Crystal	Case	Theory	Remark	Segregation energy at the most stable site, relative to a substitutional site in bulk Cu (negative = favorable segregation) [eV]
Li solute at the Σ5(310)[001] STGB in fcc Cu	1 solute atom per 0.81 nm²	r2SCAN	this method missed its lab check	-0.47